DFT results

| Compound | Space group | Case | Method | Result |
|---|---|---|---|---|
| Li2Mo3Ni2O12 | No. 2 | - | r2SCAN+U | formation energy from the elements -1.92 eV atom⁻¹ |
| In2VO4(AsO4) | Amm2 | neutral O vacancy, O-rich | B3LYP | defect formation energy 2.07 eV |